{"compound": "CaPbCuO3", "space_group": "Imm2", "system": "at 2.5 GPa", "method": "PBEsol", "density of states within about 0.2 eV of the Fermi level [states/eV per atom]": 0.145}
{"compound": "zinc tin nitride", "space_group": "No. 160", "method": "PET-OMAD-S (machine-learned potential)", "lowest optical phonon at the zone centre (negative if imaginary) [cm⁻¹]": 88.77}
{"compound": "Ga2SeS", "space_group": "P63mc", "method": "PBE+D3(BJ)", "volume [Å³/atom]": 23.0}
{"compound": "SbI₄", "space_group": "No. 74", "method": "PET-MAD-S 1.6 (machine-learned potential)", "remark": "doubtful: it includes the strain energy of another functional's geometry", "energy of formation [eV/atom]": -0.34}
{"compound": "GeMgO₂", "space_group": "No. 11", "system": "lattice parameters set to SnMgO₂ values", "method": "PBEsol", "mean electron mass [m_e]": 0.51}
{"compound": "GeSi7", "space_group": "Amm2", "system": "+0.5% biaxial strain in the (100) plane", "method": "GFN1-xTB (tight binding)", "volume [Å³/atom]": 22.4}
{"compound": "Hf2Sn2PtTe10", "space_group": "P3m1", "method": "rev-vdW-DF2", "energy of formation [eV/atom]": -0.42}
{"compound": "MgZnO₂", "space_group": "No. 160", "system": "(0001) biaxial strain, ε = +1.2%", "method": "PBEsol", "remark": "without LO-TO splitting", "top optical phonon [cm-1]": 530}
{"compound": "KInSe2", "space_group": "I-42d", "method": "PBEsol+D3(BJ)", "mean electron mass [m_e]": 0.27}
{"compound": "PdMnO₃", "space_group": "No. 51", "method": "r2SCAN", "calculated gap between filled and empty bands at the mesh's k-points, which can be wider than the band gap (0 if under 0.1 eV) [eV]": 0.10}
{"compound": "InAlO₃", "space_group": "No. 161", "system": "uniaxial [11̄00] strain of +0.75%", "method": "HSE06@PBE", "calculated band gap [eV]": 4.00}
{"compound": "CoNiCu₂", "space_group": "No. 25", "system": "uniaxial [001] strain of +1%", "method": "PBE", "net moment [μB/atom]": 0.50}